Computed values

Q: What does r2SCAN meta-GGA give for PdKF₆ (No. 166)?
A: The site-projected magnetic moment of Pd is 0.35 μ_B and the site-projected magnetic moment of F is 0.09 μ_B.

Q: What does r2SCAN+rVV10 give for CeScSb (I4/mmm)?
A: The site-projected magnetic moment of Ce is 1.39 μ_B, the site-projected magnetic moment of Sc is 0.64 μ_B and the site-projected magnetic moment of Sb is -0.06 μ_B.

Task: estimate the r2SCAN+U result for MnF₃ (No. 15).
Answer: site-projected magnetic moment of Mn 3.30 μ_B
As measured, MnF3 (C2/c) has an ordered moment of 4 μB (monoclinic, for Mn, neutron diffraction).

Task: estimate the r2SCAN meta-GGA result for CoPdAl2 (P4/mmm).
Answer: site-projected magnetic moment of Co 0.97 μ_B and site-projected magnetic moment of Pd 0.04 μ_B

Task: estimate the r2SCAN+U result for WYSr₂O₆ (No. 14).
Answer: site-projected magnetic moment of W 0.44 μ_B

Q: What does r2SCAN meta-GGA give for ZnCu₄Ti₃ (No. 123)?
A: The site-projected magnetic moment of Cu is 0.06 μ_B.

Q: What does r2SCAN+rVV10 give for PuTe₃ (No. 63)?
A: The site-projected magnetic moment of Pu is 4.93 μ_B.

Q: What does r2SCAN meta-GGA give for Ni₄Y₃Gd (No. 6)?
A: The site-projected magnetic moment of Gd is 7.11 μ_B.